W substituting for Si at the coincidence CoSi₂–bilayer graphene interface (Si-terminated CoSi₂(111)), solute density one per 1.10 nm², 3:7 coincidence cell, 10.9° rotation, graphene strained by 0.1% and 0.1%; rev-vdW-DF2 (remark: not checked against measurements; an idealized interface, with no sites tried inside the graphene); min E_seg vs. substitutional solute in bulk CoSi₂ (E_seg < 0: segregation favored) -0.20 eV
gaseous CuCp(thf), name: (cyclopentadienyl)(tetrahydrofuran)copper; G0W0@ωB97X-D3(BJ)//ωB97X-D3(BJ) (remark: not checked against measurements); binding energy of occupied level 7 counted down from the HOMO, degenerate levels counted once 12.4 eV; binding energy of occupied level 8 counted down from the HOMO, degenerate levels counted once 12.8 eV; binding energy of occupied level 9 counted down from the HOMO, degenerate levels counted once 12.9 eV; binding energy of occupied level 10 counted down from the HOMO, degenerate levels counted once 13.2 eV; binding energy of occupied level 11 counted down from the HOMO, degenerate levels counted once 13.5 eV; binding energy of occupied level 12 counted down from the HOMO, degenerate levels counted once 14.8 eV
formation of Pt(CH₂CHCH₂)(N(CH₃)₂) and SiH₃CH₂CHCH₂ from Pt(CH₂CHCH₂)₂ and SiH₃N(CH₃)₂ by gas-phase ligand exchange; ωB97X-D3(BJ); S(products) − S(reactants) at 298 K and 1 bar 25.3 J/(mol K); change in zero-point energy on reaction -1.8 kJ mol⁻¹
amorphous oxide with a metal composition of In:Ga:Zn = 3:2:1, In atom (bonded to 6 O; 3.49 Å from the defect) at an O vacancy holding one H (charge -1; as H on metal; the missing O was bonded to 2 In and 1 Ga; nearest metals In at 1.9 Å, In at 2.1 Å, Ga at 2.4 Å, Ga at 3.3 Å and Ga at 3.4 Å); HSE06 on r2SCAN geometries (remark: such values missed their lab check, which had only other elements; a learned potential made the glass; it may ionize in a larger cell; metals trap two of the electrons, and in HSE06 such forms are almost never as stable as charge +1); ¹¹⁵In C_Q -313 MHz
clean (110)-oriented GaP surface, reaction GaCl3(g) → GaCl2* + Cl* (dissociative adsorption; GaCl2 goes to the P atom and Cl to the Ga atom) at two bonded surface atoms (bare Ga and bare P), 1.25 nm² surface cell; r2SCAN+rVV10; Δμ_z per cell at the TS relative to the surface before reaction (z along the outward normal) -0.28 e Å; Δμ⊥ of the cell (outward), products adsorbed relative to the surface before the step -0.07 e Å
aqueous conversion of [Nb(C6H4O2)(C6H5O2)(OH)2(H2O)] (distorted octahedral, singlet, ligand bound by 3 phenolic O, protonated at phenolic O) to [NbO(C6H5O2)2(OH)(H2O)] (octahedral, singlet, ligand bound by 2 phenolic O and 1 phenolic OH, protonated at coordinated phenolic O and phenolic O), balanced by liquid water; ligand, in any protonation state: catecholate; LC-ωPBE-D3(BJ)/SMD//B3LYP-D4 with no outer waters (remark: not checked against measurements); standard-state Gibbs free energy change (25 °C) 3.2 kJ mol⁻¹
the reactant complex of the gas-phase protolysis RuF5 + HCl → RuClF4 + HF, quartet; ωB97X-D3(BJ); r(H–F) for the bond made in the reaction 2.45 Å; Mayer bond order of the H–F bond formed in the reaction 0.00
pristine iridium (111) substrate, Si atom (in C8H20N2Si; bonded to 2 N, and to 2 Ir of the surface) of reacted SiH2(NHtBu)2 (split into C8H20N2Si (on Ir) and 2 × H (on Ir)), surface coverage 0.63 nm⁻²; r2SCAN+rVV10 (remark: other products may be lower); smallest bonded Si–N distance 1.71 Å; distance from Si to its farthest bonded N neighbor 1.82 Å; adsorbate–surface Si–Ir bond length 2.32 Å; perpendicular height above the outermost heavy atom of the adsorbate-free substrate 1.9 Å
GaSb (space group F-43m), under a constant hydrostatic pressure of 4 GPa, in shear on (111) along [11-2], other stresses relaxed, stress and strain counted from the hydrostatic state; RPBE; shear component of the Cauchy stress at an imposed shear strain of 21% 3.03 GPa; shear component of the Cauchy stress at an imposed shear strain of 24.5% 3.01 GPa; shear component of the Cauchy stress at an imposed shear strain of 28% 2.92 GPa
rhombohedral perovskite LaAlO₃, H interstitial adjacent to N substituting for O, charge 0, C1 symmetry, atom: the defect's H, with 1 N and 2 La as neighbours; r2SCAN; ω_E (stiffest axis, all other atoms clamped) 3466 cm-1; Einstein-oscillator wavenumber ν̃_E for one atom vibrating along its second-stiffest axis in an otherwise rigid lattice 1013 cm-1; single-atom vibrational frequency in the softest direction with all other atoms frozen 650 cm-1
a single W adatom on Ta(110) with Zr in a quarter of its top layer; r2SCAN+rVV10 (remark: the slab's magnetism may be an artefact; the added element's arrangement is assumed); shortest interatomic distance to Ta at the top of the lowest hopping barrier 2.38 Å; adatom z coordinate at the saddle point of the easiest hop, with the clean surface's topmost atom at z = 0 1.60 Å; atoms-in-molecules (AIM) charge at the saddle point of the minimum-barrier hop -0.67 e; abs(m_s) of the adatom from Hirshfeld partitioning, saddle point of the lowest-barrier hop 1.27 μ_B
baddeleyite-type HfO₂, W substituting for Hf adjacent to Ba substituting for Hf, charge -2, spin 1, about C1 symmetry, nucleus: Ba with 8 O at 2.35 to 3.34 Å, part of the defect, 3.38 Å from the atom with the most spin; HSE06; e²qQ/h of ¹³⁷Ba 119 MHz; EFG asymmetry parameter η 0.05; net unpaired spin inside the atomic Voronoi polyhedron 0.001 electrons